Simulation summary

Ag2ZrCl6 (R-3), (0001) surface, 17.5 Å film
functional: TASK
ionization potential: 7.3 eV

(11-20)-oriented SmTlS2 surface (R-3m), 4.1 Å thick film
functional: r2SCAN
ionization potential: 5.0 eV